Calculated properties

BaZn (Pm-3m) was studied in r²SCAN, where its ħω_p (r²SCAN) equals 4.95 eV, its 300 K resistivity of 8-nm-wide square nanowires calculated with the r²SCAN functional equals 37.8 μΩ cm, its r2SCAN electron-phonon resistivity at 77 K in the Ziman approximation equals 6.21 μΩ cm, its r2SCAN Drude scattering time τ at 300 K equals 7.2 fs, its r2SCAN relative temperature coefficient of the electron-phonon resistivity, d(ln ρ)/dT, at 300 K equals 0.340 % per K and its ratio of the largest to the smallest principal resistivity calculated with r2SCAN equals 1.00. Within r²SCAN+rVV10, NaY(SeO3)2 (Pna21) is found to have an enthalpy of formation of -1.95 eV atom⁻¹. monoclinic barium orthotitanate was studied in DD-r²SCANH with spin-orbit coupling, where its calculated Eg equals 7.03 eV. Within r²SCAN, CdCu2Zr (Fm-3m, No. 225) is found to have a ρph(300 K) along the best-conducting direction (r2SCAN, SOC-corrected where applicable) of 16.56 μΩ cm. Within PBE0, F7KSnZr (Pnma, No. 62) is found to have a calculated Eg of 6.47 eV. Ga2SiTe (I-42d, No. 122) was studied in AMSET without the carriers' screening of phonons (r²SCAN's bands fitted to HSE06's, with spin-orbit coupling), where its Seebeck coefficient calculated with AMSET at 900 K and a hole concentration of 10¹⁹ cm⁻³ equals 402 uV/K, its polar optical phonon scattering rate of holes in the pure crystal at 900 K equals 48.4 per ps, its ratio of POP to total scattering rate for holes in the pristine crystal at T = 900 K equals 85 % and its σ (p = 10¹⁹ cm⁻³, 900 K, AMSET) equals 94 S/cm. Within r²SCAN, a (010)-oriented surface of Cu2PSe3 (Imm2, No. 44) is found to have a specific surface energy of 0.33 J m-2. La2PbS4 (I-42d, No. 122) was studied in r²SCAN+rVV10, where its volume per atom equals 24.1 Å3/atom. Within r²SCAN+rVV10, Ag2GaInS4 (I-4, No. 82) is found to have a r2SCAN phonon thermal conductivity in the a direction at 300 K from Boltzmann transport theory of 0.72 W/m-K, a lattice thermal conductivity along the b axis at 300 K (BTE, r2SCAN) of 0.72 W/m-K, a c-axis lattice thermal conductivity at 300 K from the Boltzmann transport equation with r2SCAN of 0.60 W/m-K, a phonon mean free path at which the normalized cumulative κL reaches 0.5 (BTE with r2SCAN, T = 300 K) of 5.6 nm, a mean κ_lat at 300 K with no phonon–isotope scattering (r2SCAN phonon BTE) of 0.68 W/m-K and a proportion of heat-carrying phonon scattering due to four-phonon interactions in an r2SCAN BTE calculation at 300 K of 37.4 %. La4O4Se3 (Amm2, No. 38) was studied in r²SCAN, where its incompressibility equals 81 GPa. Within the Boltzmann equation for a metal (on r²SCAN's electron-phonon coupling, with PBEsol's spin-orbit correction), Sc3SnB (Pm-3m) is found to have an electron λ_mfp (300 K, r2SCAN, any SOC correction applied) of 11.2 nm, a ρph(300 K) of 59.38 μΩ cm, a 300 K resistivity of 8-nm-wide square nanowires from r2SCAN, corrected for spin-orbit interaction where applicable of 133.2 μΩ cm, a Drude relaxation time at 300 K (r2SCAN, with any spin-orbit correction) of 36.6 fs, a r2SCAN electrical resistivity anisotropy ratio (max/min, including any SOC correction) of 1.00 and a ρph(300 K) along the best-conducting direction (r2SCAN, SOC-corrected where applicable) of 59.38 μΩ cm. A (111)-oriented surface of MoN2Ti (Pmmn, No. 59) was studied in r²SCAN, where its vacuum work function equals 4.14 eV.